When the reaction Si-O + HCl → Si-Cl + H-O of one molecule with one Si-O bond in amorphous silicon oxycarbide with 9% C and no H (modelled as Si42C10O64) (at one 1.65 Å bond picked for a low transition state, with the attacked Si bonded to 3 O and 1 C, and the leaving O to 2 Si at an angle of 92° to the bond) is calculated with r2SCAN+rVV10 (remark: not checked against measurements; the glass is a bond-switching model), the energy of the molecular precursor state relative to the gas-phase molecule plus the empty glass is -0.55 eV.
When the reaction Al-O + NH3 → Al-NH2 + H-O of one molecule with one Al-O bond in HfAl2O5 (amorphous) (at one 1.83 Å bond picked for a low transition state and for a low product, with the attacked Al bonded to 4 O, and the leaving O to 2 Al and 1 Hf at angles of 109° and 132° to the bond) is calculated with PBE0-D3(BJ) on r2SCAN+rVV10 geometries (remark: not checked against measurements; a learned potential made the glass; other bonds change too; the search is unsure in glasses with a metal), the energy of the molecular precursor state relative to the gas-phase molecule plus the empty glass is 0.27 eV.
When the reaction Si-H + H2S → Si-SH + H2 of one molecule with one Si-H bond in amorphous SiCN:H dielectric whose H atomic fraction is 39% (represented by Si36N22C28H54) (at one 1.5 Å bond picked as typical, with the attacked Si bonded to 1 H, 1 N and 2 C, and the leaving H to 1 Si) is calculated with PBE0-D3(BJ) on r2SCAN+rVV10 geometries (remark: not checked against measurements; the glass is a bond-switching model), the energy of the molecular precursor state relative to the gas-phase molecule plus the empty glass is -0.51 eV.
When the reaction Si-Si + HF → Si-F + H-Si of one molecule with one Si-Si bond in amorphous Si44O66 cell representing SiOₓ at x = 1.5 (at one 2.33 Å bond picked for a low transition state, with the attacked Si bonded to 2 O and 2 Si, and the leaving Si to 2 O and 2 Si at angles of 101°, 111° and 122° to the bond) is calculated with r2SCAN on r2SCAN+rVV10 geometries (remark: not checked against measurements; the glass is a bond-switching model), the energy of the molecular precursor state relative to the gas-phase molecule plus the empty glass is -0.30 eV.